Computed values

Q: What does r²SCAN give for vacancy-mediated migration of K in W [Im-3m, #229] (substitutional on the W site, paired with V_W)?
A: The Bader charge of K (in the lowest state) is 0.45 e, the magnetic moment of K (in the lowest state) is 0 μB, the relaxation volume (in the lowest state) is 0.7 Å³ and the shortest K-W distance (in the lowest state) is 2.70 Å.

Q: What does r²SCAN give for the point defect K_Ni in Ni2Si [Pnma, #62] (energetically preferred site among the inequivalent ones)?
A: The Bader charge of K is 0.50 e, the magnetic moment of K is 0 μB, the relaxation volume is 18.2 Å³, the shortest K-Si distance is 2.63 Å and the shortest K-Ni distance is 2.65 Å.